| compound | space group | functional | remark | highest-frequency Γ mode without LO–TO splitting [cm⁻¹] |
|---|---|---|---|---|
| Li4Al3Si3O12Br | P-43n | r2SCAN+rVV10 | without LO-TO splitting | 1044 |
| Sc2WO6 | Pbcn, No. 60 | r²SCAN | without LO-TO splitting | 854 |